First-principles data

formula	case	theory	remark	result
α-cristobalite SiO2(101) slab with single (Q3) silanols at a coverage of 4.9 nm⁻²	Al atom (bonded to 2 C and Cl, and to O of the surface) of intact adsorbed [AlMe2Cl]2, at a coverage of 0.61/nm²	HSE06 ΔSCF on r²SCAN+rVV10 geometries	its lab check passed, but had no case like this; partly dissociated, with a bond stretched by over 18%; its calibration, in a metal, may not carry over	BE(Al 2p3/2) relative to E_vac of the surface prior to adsorption (single-line experimental calibration) 79.43 eV
bare (111)-oriented aluminum surface	surface Al atom (bonded to 9 Al, and to Cu of the adsorbate; 0.1 Å below the adsorbate-free surface's top heavy atom; one of 3 alike) beside the adsorbed product of the step Cu(acac)2 → Cu(acac)* + acac*, at a coverage of 0.91/nm²	RPBE ΔSCF on r²SCAN+rVV10 geometries	its lab check passed, but had no case like this; the product may have lower forms	Al 2p3/2 binding energy (referenced to the Fermi level, calibrated to one measured line) 72.48 eV; Al 2p3/2 binding energy shift relative to the substrate peak -0.17 eV